formula  symmetry  case  functional  result
Ba₃BeN₂O  P4/mmm, no. 123  -  hybrid DFT (HSE06)  computed energy gap 1.43 eV
K₃AgAu₂Cl₆  C2/m, no. 12  -  DFT-PBEsol  average high-frequency dielectric constant 2.416; isotropically averaged refractive index n(λ → ∞) 1.554
B3N2P  C222  at 6 GPa  DFT (LDA)  computed energy gap 1.33 eV
In₃AsS₃  Cm, no. 8  ε_[001] = +3%, uniaxial  DFT (r2SCAN)  computed energy gap 0.54 eV
IBr₃  P1̄, no. 2  at 1 gigapascals  HSE06+D3  wavenumber of the lowest-lying optical phonon at the Brillouin zone centre (negative if imaginary) 41.10 cm-1
SrBaNH  R3m, no. 160  -  DFT (r2SCAN)  formation energy from the elements -0.74 eV/atom
GaB₄As₃PSb  P1, no. 1  ε_[100] = -0.8%, uniaxial  DFT (r2SCAN)  energy relative to the unstrained structure 0.619 meV per atom; tension-positive uniaxial stress -1.588 GPa
Zr2VC3  P4/mmm  -  DFT-PBEsol  K0 249 GPa